Calculated properties

Task: estimate the Boltzmann equation in r2SCAN+U result for monoclinic copper tantalum oxide (Cu₃Ta₇O₁₉) (P2₁/m, monoclinic) (temperature: 300).
Answer: smallest principal value of the lattice thermal conductivity tensor at 300 K from the Boltzmann transport equation with r²SCAN+U 1.46 W/m·K, mean fractional phonon linewidth ⟨Γ/ω⟩ at T = 300 K from r²SCAN+U 5.5 % and relative contribution of phonon coherences to the lattice thermal conductivity at 300 K (BTE, r2SCAN+U) 42.06 %